Computed values

tetragonal IrMoSr [P4/nmm]; SCAN; formation energy -0.19 eV per atom
tetragonal Ta2TiSb [P42/mmc]; GGA-PBEsol; volume 17.7 Å³ per atom
cubic CuIr [Pm-3m]; GGA-PBEsol; elastic constant C44 160.0 GPa; Poisson's ratio (Hill average) 0.397
tetragonal SrO [P42/mnm], with the lattice vectors of BaO; GGA-PBEsol; lowest optical phonon at the zone centre (negative if imaginary) 64.44 cm⁻¹
tetragonal Ga5P2As2Sb [I-4m2]; DFT-LDA (remark: doubtful: it includes the strain energy of another functional's geometry); formation energy -0.27 eV per atom
ScAu4Sn [P6/mmm]; GGA-PBEsol; elastic constant C33 132.2 GPa; elastic constant C44 13.01 GPa; Poisson's ratio (Hill average) 0.446; longitudinal speed of sound in a polycrystal 3.119 km/s; transverse speed of sound in a polycrystal 0.978 km/s; elastic Debye temperature 124.5 K
FrKF2 [R-3m], -1.2% biaxial strain in the (0001) plane; r²SCAN; lowest optical phonon at the zone centre (negative if imaginary) 66.77 cm⁻¹; mean electronic relative permittivity 2.284; long-wavelength refractive index (mean over directions) 1.511; birefringence (extraordinary less ordinary index) -0.034
orthorhombic BiZnCl [Cmcm]; DFT-LDA; theoretical band gap 0.00 eV
tetragonal In2Pt2LaB [P4/mmm]; r²SCAN; formation energy -0.56 eV per atom
wurtzite ZnO, [0001]–[1-100] shear strain: +2.25%; PBEsol on HSE06 bands with spin–orbit coupling; electron mobility at 300 K (mean over directions) 338.2 cm²/(V s) [lab value: unstrained ZnO (wurtzite, P63mc): electron mobility = 200 cm²/(V s) (bulk)]
monoclinic ZrCaK2S4 [P2/m]; GGA-PBEsol; formation energy -1.70 eV per atom
tetragonal In2RhIr [P4/mmm]; r²SCAN; volume 16.6 Å³ per atom
Mg3Pd6Ag2Au [C2/m], +0.8% biaxial strain in the (001) plane; MVS; theoretical band gap 0.00 eV
orthorhombic HgMg7O8 [Pmmm]; PBEsol+D3(BJ) (remark: doubtful: it includes the strain energy of another functional's geometry); formation energy -2.70 eV per atom
rhombohedral Sc2AsS [R-3m]; DFT-LDA; volume 18.0 Å³ per atom
tetragonal ZnRh2Ir [I4/mmm]; GGA-PBEsol; volume 13.5 Å³ per atom
CdAc2O4 [I4/mmm]; GGA-PBEsol; hole mass (harmonic mean over directions) 0.567 m_e
tetragonal In5CoLa [P4/mmm]; MACE-MPA-0 (machine-learned potential); formation energy -0.29 eV per atom
tetragonal Sn2Ca2SiP [P4mm], with the lattice vectors of Ca2Sn2AsP; r²SCAN; theoretical band gap 0.00 eV
trigonal TiZrHfTe6 [P3m1]; r²SCAN+rVV10; lowest optical phonon at the zone centre (negative if imaginary) 20.00 cm⁻¹
cubic PtNiNb6 [Pm-3]; HSE; formation energy -0.27 eV per atom
BSi2P [I-42d]; PET-MAD-S 1.6 (machine-learned potential); volume 15.1 Å³ per atom
Li2CaSe2 [P-3m1]; PET-OMat-S (machine-learned potential); shear modulus (Hill average) 28.30 GPa; Young's modulus (Hill average) 68.81 GPa; elastic constant C11 77.19 GPa; elastic constant C12 21.50 GPa; elastic constant C13 22.72 GPa; elastic constant C33 75.00 GPa
monoclinic Al2GaInSb3As [Cm]; GGA-PBEsol; formation energy -0.15 eV per atom
orthorhombic Pt2MoW [Pmmm]; GGA-PBEsol; resistivity at 300 K 23.6 μΩ cm
tetragonal Pt8CuMn [P4/m]; r²SCAN (remark: not the ground state); density 18.73 g/cm³; mean distance to the nearest neighbour 2.722 Å; lattice constant a 6.173 Å; lattice constant c 3.907 Å; mean distance from Cu to its 12 nearest neighbours 2.755 Å; mean distance from Mn to its 12 nearest neighbours 2.756 Å
tetragonal CdFr2H4 [I4/mmm]; GGA-PBEsol; elastic constant C13 8.05 GPa; elastic constant C33 26.17 GPa; elastic constant C44 6.28 GPa; Poisson's ratio (Hill average) 0.235; longitudinal speed of sound in a polycrystal 2.149 km/s; transverse speed of sound in a polycrystal 1.264 km/s
cubic HgBaNaAs [F-43m]; GGA-PBEsol (remark: doubtful); static dielectric constant 46.1
K2ThSnSe4 [P2/m]; r²SCAN; mean electron effective mass 0.89 electron masses
tetragonal CoLuPO [P4/nmm], under biaxial strain of +1.5% in the (001) plane; r²SCAN; lowest optical phonon at the zone centre (negative if imaginary) 61.04 cm⁻¹
tetragonal TaLuO4 [I41/a]; HSE (remark: doubtful: it includes the strain energy of another functional's geometry); formation energy -3.34 eV per atom
GaPS2Se2 [P1]; GGA-PBEsol (remark: without LO-TO splitting); highest zone-center phonon frequency 514 cm⁻¹